HSEsol run on SnGeSi2O8 (space group P1) (remark: doubtful: it includes the strain energy of another functional's geometry) finished: SnSiO4–GeSiO4 mixing energy (C2 endmembers as reference) = -6.351 meV atom⁻¹